Computed values

1. Fe3As (P63/mmc): PBEsol N(E) within ~0.2 eV of E$_F$ 0.983 states/eV per atom, spin polarization near E$_F$ -19.91 %, Voigt–Reuss–Hill shear modulus 41.06 GPa, VRH Young's modulus 112.2 GPa, maximum atom-resolved spin moment 2.045 Bohr magnetons, total-energy difference E − E_Pm$\bar{3}$m -24.25 meV/atom
2. In2TiF6 (P-3m1), +1.6% uniaxial strain along [1-100]: HSE06+BSE binding energy of the lowest Q = 0 exciton 1.027 eV, E$_X$ (lowest bright state) 3.024 eV, real part of the complex refractive index at 589 nm with excitonic effects 2.159
3. Ru4FeAl3 (P4/mmm): MACE-MPA-0 (machine-learned potential) ΔE$_f$ -0.51 eV per atom
4. RbAg$_2$AuS$_2$ (No. 12), C2/m configuration, 33% heteroatomic pairs: r2SCANh (remark: doubtful: it includes the strain energy of another functional's geometry) energy difference ΔE with respect to the C2/m arrangement having 67% dissimilar-atom pairs 8.037 meV/atom
5. BeCu$_2$PbSe$_4$ (No. 5): MACE-MPA-0 (machine-learned potential) energy relative to the I$\bar{4}$2m ordering -1.002 meV/atom
6. MnFe3PtNi (Pmm2): PBEsol (remark: doubtful) Voigt–Reuss–Hill shear modulus 111.9 GPa, VRH Young's modulus 283.0 GPa, VRH Poisson's ratio 0.265, aggregate compressional wave velocity V$_P$ 5.564 km s⁻¹, transverse wave speed c$_T$ in a polycrystalline solid 3.146 km s⁻¹, Debye temperature Θ$_D$ from the average sound velocity 459.4 K
7. Fe$_3$Cu (No. 221): PET-OMat-S (machine-learned potential) lowest optical-branch frequency at the BZ center (negative for an imaginary mode) 184.2 cm-1
8. Mg$_2$RuCu (No. 123): HSE06 computed band gap E$_g$ 0.00 eV
9. C$_4$H$_9$NO$_4$Se (No. 7), at 2 GPa: rVV10 direction-averaged hole mass m$_h$ (harmonic mean) 1.709 m_0
10. Pb6STe5 (C2/m): BEEF-vdW (remark: doubtful: it includes the strain energy of another functional's geometry) ΔE$_f$ -0.41 eV per atom
11. Na2CaHfTe4 (P2/m), +1% isotropic strain within the (010) plane: DD-PBE0 computed direct gap E$_g$,dir 0.919 eV
12. 87R-silicon carbide (No. 160), (11$\bar{2}$0) biaxial strain, ε = -2.4%: HSE06 computed band gap E$_g$ 2.57 eV [experimental value: unstrained SiC (phase not stated): band gap = 2.86 eV (298 K, one of two polymorphs)]
13. HfMoN$_2$ (No. 187), -2.25% (10$\bar{1}$0) biaxial strain, out-of-plane dimension fixed: r2SCAN N(E) within ~0.2 eV of E$_F$ 0.340 states/eV per atom, strain-induced change in total energy 25.52 meV/atom, average in-plane stress (tensile positive) -17.02 GPa
14. AgCo$_7$ (No. 187): SevenNet-l3i5 (machine-learned potential) lowest optical-branch frequency at the BZ center (negative for an imaginary mode) 27.71 cm-1
15. monoclinic double perovskite Sr$_2$CrSbO$_6$ (No. 12), magnetic moments in a 120° spiral: LDA magnetic moment 0.00 μB/atom
16. HfCrIr$_2$ (No. 10): r2SCAN 589 nm reflectivity 59.10 %, RI at 589 nm 4.839, imaginary refractive index (589 nm) 3.638, RI at 193 nm 1.685, imaginary refractive index (193 nm) 2.437